Q: What does r2SCAN+rVV10 give for the monoclinic SrTeO3·H2O (010) surface [No. 14] (O termination above Te)?
A: The surface energy σ is 0.66 J m-2.

Q: What does r2SCAN give for the cubic ordered Mg0.75Cd0.25S (210) surface [No. 215] (a half-occupied layer of Mg termination above 2 S)?
A: The surface energy σ is 0.86 J m-2.

Q: What does r2SCAN with HSE06 band edges give for v_{Si} in hexagonal BaSi4O9 [No. 188] (site 6k at 0.45 0.03 0.25)?
A: The number of unpaired electrons in the +2 charge state is 0.00, the number of unpaired electrons in the +1 charge state is 1, the number of unpaired electrons in the 0 charge state is 2, the number of unpaired electrons in the -1 charge state is 1, the number of unpaired electrons in the -2 charge state is 0.00 and the number of unpaired electrons in the -4 charge state is 0.00.

Q: What does HSE06 give for the (Cd_{In}–v_{In}) defect complex in InP (remark: Cd_In–v_In(0) can rearrange into a lower defect; the host may rearrange around Cd_In–v_In(0); Cd_In–v_In can rearrange into a lower defect; shallow levels aren't counted)?
A: The most positive stable charge state is 0 e.

Task: estimate the r2SCAN+rVV10 with HSE06 band edges result for P_{W} in 2H-WSe2 (remark: further charges may be stable).
Answer: (0/-) level relative to the valence band maximum 0.51 eV and (0/-) level's depth below the conduction band minimum 0.99 eV

Task: estimate the r2SCAN with HSE06 band edges result for Sr on La's site in SrLa2O4 [Fd-3m] (remark: further charges may be stable).
Answer: number of unpaired electrons in the 0 charge state 1 and number of unpaired electrons in the -1 charge state 0.00

Task: estimate the r2SCAN result for the tetragonal HfAl2Ge (101) surface [No. 139] (a half-occupied layer of Ge termination above Al).
Answer: surface energy σ 1.34 J m-2

Q: What does HSE06 give for the orthorhombic ordered Mg0.5Zn0.5Se (010) surface [No. 31] (ZnSe termination above ZnSe, from the bulk band edges)?
A: The IP is 6.71 eV.

Task: estimate the r2SCAN result for the trigonal AlGeP (11-20) surface [No. 156] (AlGeP termination above AlGeP).
Answer: calculated electronic band gap of the surface 0.41 eV

Task: estimate the r2SCAN result for the cubic BaLu2O4 (100) surface [No. 227] (a half-occupied layer of Ba termination above 2 O).
Answer: mean specific surface energy 1.01 J m-2, energy of occupied surface states above the valence band maximum 0.48 eV, onset of empty surface states below the bulk CB edge 0.31 eV and azimuthally averaged mean surface stress (tensile > 0) 0.3 N/m

Q: What does HSE06 give for the monoclinic CaSb2F8 (001) surface [No. 12] (Sb termination above F, from the bulk band edges)?
A: The E_vac − E_CBM is 1.67 eV.

Task: estimate the r2SCAN result for the rhombohedral SmAu3Al7 (10-11) surface [No. 167] (AuAl termination above Sm).
Answer: electron work function 3.89 eV

Task: estimate the r2SCAN result for the orthorhombic YTaN2 (100) surface [No. 62] (YTa termination above N).
Answer: direction-averaged surface stress (tensile positive) -1.8 N/m

Q: What does r2SCAN+rVV10 with HSE06 band edges give for Pd_{i} in monoclinic PdGeS3 [No. 12] (in the growth that favours it most) (remark: further charges may be stable)?
A: The defect formation energy at mid-gap is 1.26 eV.

Q: What does HSE06 give for the monoclinic GdBiO4 (10-1) surface [No. 14] (a half-occupied layer of O termination above 2 O, a half-occupied layer of O and Bi, from the bulk band edges)?
A: The IP is 7.87 eV.

Q: What does HSE06 give for Nb on Ti's site in Sr2Ti3O8 [C2/m] (site 4h at 0 0.27 0.5) (remark: further charges may be stable)?
A: The (+/0) level relative to the valence band maximum is 3.74 eV and the (+/0) level's depth below the conduction band minimum is 0.75 eV.